compound & system & functional & remark & result \\
\hline
NH$_{2}$ on the Ir(111) surface at a hexafluoroacetylacetonate precoverage of 1.9 nm⁻² & 1.61 nm² cell, hfac: hexafluoroacetylacetonate & rev-vdW-DF2 & the layer rearranges into a higher form than its reference, and a lower one may exist & shortest bond from adsorbate N to surface Ir 2.09 Å; N-H bond length within the adsorbate 1.03 Å \\
gallium(III) arsenide & B at the Ga position adjacent to the As vacancy, charge 0, spin 1/2, about Cs symmetry, nucleus: B with 3 As at 2.06 to 2.07 Å, part of the defect and with the most spin & r²SCAN on HSE06 geometries & this charge is never the stable one & quadrupole coupling eQVzz/h of ¹¹B 0.15 MHz; net spin on the atom (in its Voronoi cell) 0.612 electrons \\
N$_{2}$H$_{4}$* dissociation to 2 NH$_{2}$* on the Ru(10-15) surface covered with 8.9 NH per nm² & surface cell area 1.35 nm² & harmonic transition-state theory on rev-vdW-DF2 & this method missed its lab check on clean surfaces' barriers; the layer rearranges into a higher form than its reference, and a lower one may exist & log10 of the forward rate constant in s⁻¹ (200 °C) 7.2; log10 of the forward rate constant in s⁻¹ (300 °C) 8.2; log10 of the forward rate constant in s⁻¹ (400 °C) 8.9; log10 of the backward rate constant in s⁻¹ (300 °C, per site at unit coverages) -11.7 \\
B-doped Si$_{3}$Ge (P-4m2, 1.04% of Si sites substituted, 3.8×10²⁰ cm⁻³) & ordered alloy, periodic array of neutral dopants, site beside 4 Si, at the undoped r2SCAN lattice, site symmetry -42m & r2SCAN & the same calculation in HSE06 missed its lab check; another form is close in energy, and other methods may prefer it & change from spin-orbit coupling in the optical effective mass (undoped host with as many holes in rigid bands) 8 % \\
indium zinc oxide (amorphous, 1 In per 5 Zn) & Zn atom (bonded to 4 O at 1.92 to 2.05 Å), pristine, quenched model 5 & r²SCAN with semicore states & such values missed their lab check; a learned potential made the glass & quadrupole coupling C_Q of ⁶⁷Zn 17.2 MHz \\
reactant complex of the gas-phase insertion TaH3Cp2 + SiF2 → TaH2(SiHF2)Cp2 & S = 0 & r²SCAN-D4//ωB97X-D3(BJ) & not checked against measurements & enthalpy at 298 K relative to the separated reactants -69.2 kJ/mol \\
beta-silicon nitride & Si-on-N antisite adjacent to a H interstitial defect, 3-fold Si-coordinated N site, mean distance 1.74 Å, total magnetic moment 1 μB for q = -1 and 0 μB for q = -2, metastable configuration for q = -1 & HSE06 & one charge is never the lowest (negative U); the pair isn't bound at some charges; from an extrapolated curve; such barriers missed their lab check, and real ones can be far lower & classical capture barrier from the configuration-coordinate curves (hole capture at charge -2) 2.45 eV \\
first transition state in the aqueous cleavage of the Si-H bond of Si(OH)3-H by OH⁻ with N(CH3)4⁺ & 3 further explicit waters, etchant at 1 mol/L, its parts already together, associative path; at this point: Si-O forms & B3LYP-D4/C-PCM & - & Si-H distance (bond to the leaving group) 1.470 Å; magnitude of the imaginary frequency 161 cm-1; Si-O distance (forming bond) 2.411 Å; angle between the forming bond and the bond to the leaving group 78 degrees \\
short-circuited TiC(111)/HfO$_{2}$(001)/TiC(111) capacitor with a polar Pca2_1 film and C-terminated electrodes & 8 cation planes thick, rock-salt TiC strained to fit the film, single domain, polarization counted from cubic fluorite & RPBE on r²SCAN+rVV10 geometries & not checked against measurements; an electrode reconstructed; an interface reacted & out-of-plane electric field in the film (negative if it opposes the polarization) 6.6 MV/cm \\
SiO$_{2}$(101) (α-cristobalite, 4.9 single silanols/nm²) & band of the bend of CH bonded to two C and Hf (mixed with the C-C stretch of CH bonded to two C and Hf; the highest in wavenumber of 6 such; 4 modes per cell) at the reacting site after the step O-H* + HfCp2Me2 → O-Hf(C5H5)2Me* + CH4, cell area 1.6 nm² & r²SCAN+rVV10 & the product may have lower forms & share of the named motion in the band 55 % \\
the aqueous cleavage of the Ga-O bond of Ga(OH)F(H2O)-OGa(OH)2(H2O) (a cluster model of Ga2O3) by H3PO4 & 3 further explicit waters, etchant at 1 mol/L, a path on which the metal first binds the new group & PBE0-D3(BJ)/SMD//B3LYP-D4 & this method missed its lab check; the metal has fewer neighbors than in many solids, so may react far more easily than its film; the metal may hold too few waters; ωB97M-V's barriers on metals are below measured ones; forms with a further bridge, which can be much lower, were left out & Gibbs energy barrier at 25 °C (largest rise from the reactants or any minimum reached first) 48.6 kJ/mol; log10 of the Eyring rate per bond in s⁻¹ (25 °C, 1 mol/L of etchant) 4.3 \\
vacancy-compensated Sc-doped HfO$_{2}$ in the antipolar Pbca structure, 6.25% Sc on cation sites, 1.56% V_O on O sites & Hf$_{30}$Sc$_{2}$O$_{63}$ SQS supercell, one configuration, matched to the polar phase's (001) plane at +3% biaxial strain, own lowest-energy orientation & r²SCAN+rVV10 & not checked against measurements & computed band gap (counting any defect levels) 4.00 eV \\
hydroxylated α-Al$_{2}$O$_{3}$(0001) (15.3 bridging OH/nm²) & band of the bend of OH bonded to two Al (mixed with the bend of OH bonded to two Al and Ti; the 2nd highest in wavenumber of 3 such; one mode per cell) at the reacting site after the step O-SiMe3* + TiCl4 → O-TiCl3* + SiMe3Cl (earlier: SiMe3(NMe2) binds at O-H and loses NMe2 as HNMe2), cell area 1.4 nm² & rev-vdW-DF2 & such values missed their lab check in r2SCAN+rVV10; the product may have lower forms; less sure, as it couples to atoms that were held & harmonic wavenumber 839 cm-1 \\
monoclinic HfO2(001) on amorphous SiO2 & O atom (bonded to 1 Si at 1.62 Å and 2 Hf at 2.08 to 2.48 Å; 2.8 Å from the defect's centre; 0.2 Å into the monoclinic HfO2 from the interface) at an O vacancy (charge 0; 0.6 Å into the amorphous SiO2 from the interface) in a stack & PBEsol ΔSCF on HSE06 geometries & atoms' shifts narrowly missed their lab check; one small model of the interface & core-level O 1s binding-energy shift (relative to the same atom without the defect) -0.06 eV; initial-state part of the O 1s shift (relative to the same atom without the defect) -0.01 eV; final-state (screening) part of the O 1s shift (relative to the same atom without the defect) -0.05 eV \\
pristine Ni(111) & ordered monolayer of the thiol C11H22S (R-SH → RS* + ½ H2, R = undec-10-enyl), 3.85 molecules/nm², 1 per cell & rev-vdW-DF2 & not checked against measurements; uncertain by about 0.2 μB & change in the ferromagnetic slab's spin moment on coating -0.3 μB per molecule \\
near-interfacial V_O defect (neighbor substitution: 2 Hf → 2 Al) in the all-amorphous HfO$_{2}$/InGaZnO$_{4}$ heterostructure & distance from interface 1 into the amorphous HfO$_{2}$: 0.0 Å & HISS & one site in one model; a metastable level in HSE06; the defect moves or rebonds away from this site; involves a charge at which the stack's own anions bond to each other; an unsure charge correction; the same calculation in HSE06 missed its lab check & transition level above valence band of amorphous InGaZnO4 (+2/+1) 2.09 eV \\